Simulation summary

With DFT-r2SCAN, we obtain for Si impurity in the Σ7 (0001) twist GB of hcp Ru (one impurity atom per 1.33 nm²) (remark: this method missed its lab check) a solute binding energy at the most stable site relative to a substitutional site in bulk Ru, negative if bound of -0.62 eV.
With DFT-r2SCAN, we obtain for Ti at the coincidence interface of Ru(0001) with Ti-terminated TiN(111) (most compressed Ru site substituted (one solute per 1.01 nm²), 16:13 commensurate cells, misorientation 13.9°, TiN strains 0.3% and 0.3%) (remark: not checked against measurements; an idealized interface, with no sites tried inside the TiN) a segregation energy ΔE_seg from a bulk Ru substitutional site (negative if bound) of -0.08 eV.
With DFT-r2SCAN, we obtain for Co-segregated Ru(0001)/TaN(0001) coincidence interface, with TaN in the WC prototype and Ta-terminated (most compressed Ru site substituted (one solute per 1.01 nm²), 16:13 commensurate cells, misorientation 13.9°, TaN strains 2.2% and 2.2%) (remark: not checked against measurements; an idealized interface, with no sites tried inside the TaN) a segregation energy ΔE_seg from a bulk Ru substitutional site (negative if bound) of -0.19 eV.
With RPBE, we obtain for Co impurity at the Ru(0001)/Ti(0001) CSL interface (solute coverage 1 atom per 1.01 nm², 16:13 coincidence cell, 13.9° rotation, Ti strained 2.2% and 2.2%) (remark: not checked against measurements; an idealized interface, with no sites tried inside the Ti) a solute binding energy at the most stable site relative to a substitutional site in bulk Ru, negative if bound of -0.50 eV.